B on Si's site near the interface of nitrided SiO2 on the polar faces of 4H-SiC, 3.7 Å into the 4H-SiC from interface 1, the Si face, (0001), of 4H-SiC against nitrided SiO2
functional: TASK
remark: one site in one model; the same calculation in HSE06 missed its lab check
thermodynamic transition level ε(0/-1) relative to the 4H-SiC valence band maximum: 0.70 eV